Within r2SCAN, GaMg2NaS4 (I-42m, no. 121) is found to have an electron density of states mass of 0.29 m_e, an effective density of conduction states at 300 K of 3.9e+18 per cm³, a distance to the next conduction band of 0.53 eV, a hole mass of 2.6 m_e, a hole density of states mass of 3.8 m_e and an effective density of valence states at 300 K of 1.8e+20 per cm³.